Computed values

Compound & Space group & Case & Theory & Remark & Result \\
\hline
AuAgIn & #107 & Mg incorporated on the In sublattice, 11.1% Mg substitution & optB88-vdW & - & density of states within about 0.4 eV of the Fermi level 0.299 states/eV per atom \\
Ta$_2$RuCN$_2$ & #6 & - & LAK & - & density of states within about 0.4 eV of the Fermi level 0.456 states/eV per atom \\
Ru$_3$GaAl$_2$ & #65 & neutral Ga monovacancy, 24-atom host supercell & v2-sregTM & - & density of states within about 0.4 eV of the Fermi level 0.932 states/eV per atom \\
Ta4W3Mo & Pmmm & neutral W vacancy (site 2 of 2), 32-atom cell & HSE12 & doubtful: the average over energy may be far from the value at the Fermi level itself, and can even change the other way & density of states within about 0.4 eV of the Fermi level 0.670 states/eV per atom \\
beta1-Cu$_3$Al & - & W incorporated on the Cu sublattice (next to 4 Al and 4 Cu), site fraction 1/24 & r²SCAN & - & density of states within about 0.4 eV of the Fermi level 0.348 states/eV per atom \\
AgMnSe$_2$ & #164 & - & r²SCAN & - & density of states within about 0.4 eV of the Fermi level 0.374 states/eV per atom; spin polarisation near the Fermi level 92.15 %; largest spin moment on one atom 4.168 μB \\
In$_3$N$_2$P & #156 & Pb incorporated on the In sublattice (site 3 of 6), site fraction 1/18 & GGA-PBEsol & - & density of states within about 0.4 eV of the Fermi level 0.116 states/eV per atom \\
NbCo$_2$Pt & #123 & - & BEEF-vdW & - & density of states within about 0.4 eV of the Fermi level 0.601 states/eV per atom; spin polarisation near the Fermi level -34.54 %; largest spin moment on one atom 0.562 μB \\